Relaxed structures from a DFT study of the reaction WCl5 → WCl4* + Cl* (dissociative adsorption) on bare α-Al2O3(0001)

They can include metastable forms, forms that only their symmetry keeps from distorting, and reference structures, such as a clean host or a free molecule. Many lattices were held, and may come from another functional. Learned potentials proposed many of the starting structures, and made any amorphous part.

A slab (56 Al, 5 Cl, 84 O and 1 W atoms, net moment 1 μB), relaxed in r2SCAN+rVV10 with the first 35 atoms held:
146
Lattice="12.5758 0 0 -6.2879 10.891 0 0 0 25" pbc="T T F"
Al 0.001 0 6
Al 8.085 1.556 6
Al 3.594 3.112 6
Al -0.897 4.668 6
Al 7.187 6.224 6
Al 2.696 7.78 6
Al -1.796 9.335 6
O 11.002 0.59 6.137
O 1.299 1.069 6.137
O 3.871 1.453 6.137
O 6.511 2.146 6.137
O 9.383 2.625 6.137
O -0.621 3.009 6.137
O 2.019 3.702 6.137
O 4.892 4.181 6.137
O 7.464 4.565 6.137
O -2.472 5.258 6.137
O 0.401 5.737 6.137
O 2.972 6.121 6.137
O 5.612 6.814 6.137
O -4.091 7.293 6.137
O -1.519 7.677 6.137
O 1.121 8.369 6.137
O 3.994 8.848 6.137
O 6.565 9.233 6.137
O -3.37 9.925 6.137
O -0.498 10.404 6.137
O 2.074 10.789 6.137
Al 5.391 1.038 7.002
Al 0.899 2.594 7.002
Al 8.984 4.149 7.002
Al 4.492 5.705 7.002
Al 0.001 7.261 7.002
Al -4.491 8.817 7.002
Al 3.594 10.373 7.002
Al 2.698 0.519 7.283
Al 10.779 2.074 7.279
Al 6.288 3.629 7.283
Al 1.799 5.183 7.277
Al -2.695 6.745 7.279
Al 5.392 8.3 7.277
Al 0.897 9.855 7.281
O 4.28 0.063 8.286
O 6.79 0.555 8.284
O 9.595 0.93 8.286
O -0.211 1.62 8.28
O 2.3 2.108 8.284
O 5.105 2.484 8.285
O 7.867 3.177 8.281
O 10.38 3.677 8.275
O 0.615 4.043 8.273
O 3.384 4.726 8.273
O 5.892 5.229 8.275
O 8.699 5.603 8.283
O -1.12 6.293 8.273
O 1.401 6.783 8.269
O 4.207 7.147 8.261
O 6.973 7.844 8.279
O -3.088 8.345 8.284
O -0.291 8.712 8.28
O 2.476 9.405 8.272
O 4.996 9.894 8.278
O -4.771 10.271 8.28
Al -0.897 4.677 9.149
Al 2.702 7.779 9.122
Al 0.012 0.001 9.165
Al 8.074 1.55 9.171
Al 3.599 3.106 9.179
Al 7.185 6.225 9.168
Al -1.791 9.343 9.189
Al 5.389 1.031 9.601
Al 0.92 2.591 9.598
Al 8.965 4.167 9.596
Al 4.493 5.683 9.572
Al -0.01 7.27 9.579
Al -4.473 8.819 9.579
Al 3.582 10.355 9.615
O 9.199 2.522 10.439
O -0.636 3.22 10.43
O 2.222 3.592 10.442
O 0.204 5.639 10.436
O 1.293 8.27 10.444
O 3.809 8.705 10.414
O 8.395 0.125 10.51
O 11.197 0.472 10.452
O 1.073 0.982 10.515
O 3.87 1.657 10.491
O 6.695 2.03 10.482
O 4.716 4.08 10.477
O 7.45 4.79 10.457
O -2.296 5.121 10.501
O 2.985 6.313 10.462
O 5.766 6.701 10.47
O 8.296 7.197 10.47
O -1.514 7.882 10.485
O 6.579 9.449 10.451
O -3.203 9.821 10.49
O -0.672 10.31 10.5
Al 10.777 2.071 11.212
Al 1.789 5.155 11.43
Al 5.409 8.317 11.356
Al 2.664 0.535 11.507
Al 6.305 3.63 11.478
Al -2.7 6.737 11.488
Al 0.968 9.861 11.55
Al 2.627 7.754 11.635
Al -0.894 4.666 11.725
Al 7.192 6.214 11.744
Al 8.109 1.553 11.769
Al 3.588 3.105 11.762
Al -1.787 9.345 11.765
Al 6.226 10.871 11.777
O 0.629 4.21 12.491
O 6.998 0.457 12.645
O 9.739 1.215 12.607
O 2.435 2.025 12.641
O 5.125 2.693 12.621
O 7.743 3.11 12.585
O 3.193 4.646 12.615
O 6.053 5.133 12.628
O 8.704 5.807 12.61
O -1.295 6.168 12.63
O 1.56 6.643 12.566
O 4.169 7.415 12.64
O 6.766 7.748 12.585
O -2.926 8.234 12.623
O -0.264 8.912 12.634
O 2.358 9.235 12.622
O 5.122 9.733 12.579
O -4.814 10.482 12.634
O -2.201 10.87 12.636
O -0.449 1.591 12.69
O 10.545 3.508 12.693
Al 5.408 1.032 12.781
Al 4.479 5.724 12.798
Al 0 7.249 12.806
Al -4.509 8.819 12.772
Al 0.938 2.667 13.146
Al 8.943 4.209 13.128
Al 3.831 9.068 13.529
W 10.64 1.894 14.122
Cl 0.07 3.164 15.148
Cl 11.778 0.232 15.27
Cl 8.866 0.893 15.256
Cl 9.512 3.87 15.26
Cl 3.713 8.347 15.518

A slab (56 Al, 5 Cl, 84 O and 1 W atoms, net moment 1 μB), relaxed in r2SCAN+rVV10 with the first 35 atoms held:
146
Lattice="12.5758 0 0 -6.2879 10.891 0 0 0 25" pbc="T T F"
Al 0.001 0 6
Al 8.085 1.556 6
Al 3.594 3.112 6
Al -0.897 4.668 6
Al 7.187 6.224 6
Al 2.696 7.78 6
Al -1.796 9.335 6
O 11.002 0.59 6.137
O 1.299 1.069 6.137
O 3.871 1.453 6.137
O 6.511 2.146 6.137
O 9.383 2.625 6.137
O -0.621 3.009 6.137
O 2.019 3.702 6.137
O 4.892 4.181 6.137
O 7.464 4.565 6.137
O -2.472 5.258 6.137
O 0.401 5.737 6.137
O 2.972 6.121 6.137
O 5.612 6.814 6.137
O -4.091 7.293 6.137
O -1.519 7.677 6.137
O 1.121 8.369 6.137
O 3.994 8.848 6.137
O 6.565 9.233 6.137
O -3.37 9.925 6.137
O -0.498 10.404 6.137
O 2.074 10.788 6.137
Al 5.39 1.038 7.002
Al 0.899 2.594 7.002
Al 8.984 4.149 7.002
Al 4.492 5.705 7.002
Al 0.001 7.261 7.002
Al -4.49 8.817 7.002
Al 3.594 10.373 7.002
Al 2.698 0.515 7.283
Al 10.785 2.073 7.271
Al 6.282 3.635 7.276
Al 1.802 5.186 7.275
Al -2.697 6.746 7.28
Al 5.391 8.299 7.29
Al 0.895 9.847 7.281
O 0.626 4.049 8.249
O 4.279 0.052 8.285
O 6.786 0.545 8.277
O 9.597 0.93 8.289
O -0.214 1.605 8.287
O 2.303 2.105 8.285
O 5.099 2.478 8.273
O 7.86 3.18 8.262
O 10.377 3.668 8.274
O 3.387 4.729 8.271
O 5.889 5.229 8.276
O 8.686 5.602 8.28
O -1.114 6.296 8.262
O 1.403 6.787 8.271
O 4.206 7.153 8.265
O 6.971 7.846 8.287
O -3.093 8.334 8.286
O -0.291 8.71 8.284
O 2.474 9.412 8.285
O 4.991 9.915 8.306
O -4.766 10.271 8.287
Al 8.063 1.554 9.099
Al -0.881 4.693 9.129
Al 2.703 7.778 9.15
Al 3.609 3.116 9.179
Al 7.167 6.228 9.188
Al -1.799 9.322 9.193
Al -6.256 10.881 9.195
Al 5.351 1.007 9.591
Al 0.959 2.588 9.582
Al 8.952 4.193 9.58
Al 4.489 5.693 9.586
Al 0.001 7.266 9.589
Al -4.487 8.806 9.604
Al 3.583 10.352 9.635
O -0.569 3.243 10.348
O 6.643 2.04 10.428
O 9.135 2.483 10.396
O 2.231 3.595 10.44
O -2.279 5.128 10.438
O 0.215 5.636 10.445
O 3.808 8.715 10.429
O 8.391 0.133 10.544
O 1.044 0.992 10.537
O 3.857 1.644 10.482
O 4.713 4.073 10.474
O 7.443 4.767 10.46
O 2.98 6.315 10.465
O 5.776 6.693 10.479
O 8.299 7.17 10.488
O -1.513 7.864 10.492
O 1.296 8.263 10.461
O 6.557 9.456 10.458
O -3.194 9.807 10.484
O -0.672 10.299 10.505
O 11.137 0.533 10.571
Al 10.774 2.213 11.035
Al 5.403 8.302 11.418
Al 2.662 0.52 11.509
Al 6.277 3.647 11.483
Al 1.79 5.146 11.455
Al -2.701 6.686 11.499
Al 7.92 1.563 11.62
Al 0.943 9.821 11.553
Al -0.891 4.625 11.711
Al 2.66 7.754 11.687
Al 3.578 3.094 11.763
Al 7.221 6.175 11.786
Al -1.804 9.31 11.77
Al 12.507 0.015 11.865
O 10.527 3.366 12.383
O 0.617 4.16 12.512
O 6.991 0.452 12.648
O 2.44 2.007 12.626
O 5.126 2.666 12.609
O 7.757 3.028 12.57
O 3.203 4.636 12.62
O 6.046 5.106 12.637
O 8.74 5.669 12.613
O -1.295 6.115 12.632
O 1.559 6.632 12.583
O 4.183 7.407 12.634
O 6.791 7.711 12.615
O -2.932 8.187 12.633
O -0.279 8.882 12.643
O 2.335 9.257 12.612
O 5.13 9.72 12.59
O -4.78 10.443 12.599
O -2.203 10.837 12.646
Al 5.386 1.008 12.829
Al 4.478 5.732 12.829
Al -0.011 7.215 12.808
Al -4.504 8.794 12.84
O -0.387 1.458 13.032
Al 9.069 4.034 13.09
Al 0.954 2.634 13.216
Al 3.752 9.389 13.602
O 9.996 0.322 14.248
W 11.264 1.28 14.96
Cl 9.689 3.407 15.143
Cl 0.61 2.957 15.382
Cl 6.495 10.527 15.422
Cl 3.667 8.418 15.501
Cl 10.812 1.368 17.193
